Within rev-vdW-DF2, the AlHI* → AlH* + I* step on a η2-CuAl(001) slab with Al/Cu termination, Miller indices referred to axes b < c < a (remark: this method missed its lab check) is found to have an ETS − EIS, with the adsorbed reactant as initial state of 0.26 eV.

Within optB88-vdW//rev-vdW-DF2, the dissociation of adsorbed SiH into adsorbed H and Si on Ir(100) (remark: the same calculation in rev-vdW-DF2 missed its lab check) is found to have an ETS − EIS, with the adsorbed reactant as initial state of 0.82 eV.

the reaction Mo(CH2CHCH2)Cp(CO)2* → Mo(CH2CHCH2)(CO)2* + (Cp)* on Mo(321) was studied in optB88-vdW//rev-vdW-DF2 (remark: the same calculation in rev-vdW-DF2 missed its lab check; an adsorbate's ring lies on the surface, and has nearly left its metal), where its ETS − EIS, with the adsorbed reactant as initial state equals 0.51 eV.

Within RPBE//rev-vdW-DF2, the reaction Cu(P(CH3)3)(Cp)* → Cu(Cp)* + P(CH3)3* on Al-terminated θ-CuAl2(001) precovered with 15.9 Al per nm² (1.83 nm² of surface per periodic cell) (remark: an adsorbed state may be short-lived) is found to have an ETS − EIS, with the adsorbed reactant as initial state of 0.47 eV.

Within rev-vdW-DF2, the reaction Rh(cod)(Cp)* → Rh(Cp)* + cod* on Rh(111) precovered with 10.2 H per nm² (1.57 nm² cell, cod: 1,5-cyclooctadiene) (remark: this method missed its lab check on clean surfaces' barriers; DFT didn't follow the whole path) is found to have an ETS − EIS, with the adsorbed reactant as initial state of 1.64 eV.

Within RPBE//rev-vdW-DF2, the reaction Hf(N(CH3)2)3(NH3)(Cp)* → Hf(HN(CH3)2)(N(CH3)2)2(NH2)(Cp)* on Hf/N-terminated HfN(100) (remark: a much lower path may exist) is found to have an ETS − EIS, with the adsorbed reactant as initial state of 1.23 eV.

Within rev-vdW-DF2, HI* → H* + I* on O-precovered Ru(0001) (11.8 O/nm²) (1.02 nm² of surface per periodic cell) (remark: this method missed its lab check on clean surfaces' barriers; the saddle is mainly another motion than the bond's breaking) is found to have an ETS − EIS, with the adsorbed reactant as initial state of 0.23 eV and an activation barrier for the back reaction starting from separately adsorbed products of 1.00 eV.

Within rev-vdW-DF2, the reaction N2* → 2 N* on Si-terminated Mo5Si3(110) (remark: this method missed its lab check) is found to have an ETS − EIS, with the adsorbed reactant as initial state of 1.27 eV and an apparent activation barrier, referenced to the gas-phase reactant of 0.78 eV.

COOH(ads) → CO(ads) + OH(ads) on HfSi(210) (Si termination, cell axes b < c < a) was studied in r2SCAN+rVV10//rev-vdW-DF2 (remark: the same calculation in rev-vdW-DF2 missed its lab check), where its ETS − EIS, with the adsorbed reactant as initial state equals 0.32 eV.

Within rev-vdW-DF2, PH_ads → H_ads + P_ads on Ni2Al3(10-11), Al-terminated (remark: this method missed its lab check) is found to have an ETS − EIS, with the adsorbed reactant as initial state of 0.28 eV.

Within r2SCAN+rVV10//rev-vdW-DF2, bond scission in adsorbed SiF4 yielding SiF3* + F* on the Si/Ti-terminated (131) plane of the C54 polymorph of TiSi2 (Miller indices for a < b < c) (remark: the same calculation in rev-vdW-DF2 missed its lab check; DFT didn't follow the whole path) is found to have an ETS − EIS, with the adsorbed reactant as initial state of 0.20 eV and an apparent activation barrier, referenced to the gas-phase reactant of -0.45 eV.

Within r2SCAN+rVV10//rev-vdW-DF2, the reaction HCl* → Cl* + H* on Ni/Si-terminated NiSi(111) precovered with 6.9 Cl per nm² (1.16 nm² cell) (remark: the same calculation in rev-vdW-DF2 missed its lab check on clean surfaces' barriers) is found to have an ETS − EIS, with the adsorbed reactant as initial state of 0.65 eV, an apparent activation barrier, referenced to the gas-phase reactant of 0.36 eV and a transition-state energy relative to that on the clean surface, both referenced to the gas phase of 0.63 eV.

Within r2SCAN+rVV10//rev-vdW-DF2, H2* dissociation to 2 H* on tetragonal-phase WSi2(112) (Si-terminated, 9.6 N/nm² precoverage) (1.24 nm² of surface per periodic cell) (remark: the same calculation in rev-vdW-DF2 missed its lab check on clean surfaces' barriers; the surface itself rearranges; the layer rearranges into a lower form than its reference; the layer has a lower arrangement that the search missed; counts from the reactant's rearranged layer; the top may be too high, as its layer is in a higher form than the reactant's; may include a further rebuilding of the surface) is found to have an ETS − EIS, with the adsorbed reactant as initial state of 1.19 eV.

the elementary step CH3CH(CH3)CH3* + * → CH3C(CH3)CH3* + H* on NiAl(100) with Al termination was studied in r2SCAN+rVV10//rev-vdW-DF2 (remark: the same calculation in rev-vdW-DF2 missed its lab check), where its ETS − EIS, with the adsorbed reactant as initial state equals 1.28 eV and its apparent activation barrier, referenced to the gas-phase reactant equals 0.90 eV.

Within rev-vdW-DF2, the reaction Ru(acac)2(CO)* → Ru(acac)2* + CO* on Al/Ru-terminated RuAl(110) (acac: acetylacetonate) (remark: this method missed its lab check; the barrier may be too low, as DFT didn't follow the whole path) is found to have an ETS − EIS, with the adsorbed reactant as initial state of 0.84 eV.

Mo(NH2)(PF3)4* dissociation to Mo(NH)(PF3)4* and H* on the Mo/N termination of β-Mo2N(001) was studied in RPBE//rev-vdW-DF2, where its ETS − EIS, with the adsorbed reactant as initial state equals 1.23 eV.